HSE06 run on trigonal TaCrYO₆ (P3̄1c) finished: sizes of the largest moments within atomic spheres (Cr) = 1.70 μB
HSE06 run on orthorhombic Zr₂MnNa₅F₁₅ (Cmcm) finished: sizes of the largest moments within atomic spheres (Mn) = 4.21 μB
HSE06 run on orthorhombic CdTlNa₂F₈ (Pmmm) finished: sizes of the largest moments within atomic spheres (F) = 0.30 μB
HSE06 run on K2NaVI6 (R-3) finished: sizes of the largest moments within atomic spheres (V) = 1.98 μB
HSE06 run on monoclinic IrYF₇ (P2₁/c) finished: sizes of the largest moments within atomic spheres (Ir) = 0.53 μB
HSE06 run on monoclinic C₇H₇CuNO₆ (C2/c) finished: sizes of the largest moments within atomic spheres (Cu) = 0.78 μB
HSE06 run on monoclinic AgSe₂O₅ (C2/c) finished: sizes of the largest moments within atomic spheres (Ag) = 0.46 μB
HSE06 run on trigonal RhAgKF₆ (P312) finished: sizes of the largest moments within atomic spheres (Rh) = 0.62 μB
HSE06 run on rhombohedral CeKO₂ (R3̄m) finished: sizes of the largest moments within atomic spheres (Ce) = 0.93 μB
HSE06 run on orthorhombic PtKCs₂O₂ (Pnnm) finished: sizes of the largest moments within atomic spheres (Pt) = 0.44 μB, sizes of the largest moments within atomic spheres (O) = 0.20 μB
HSE06 run on tetragonal ZrFeSr₂O₆ (P4/mmm) finished: sizes of the largest moments within atomic spheres (Fe) = 3.44 μB
HSE06 run on monoclinic RhCrCl₆ (C2) finished: sizes of the largest moments within atomic spheres (Cr) = 2.76 μB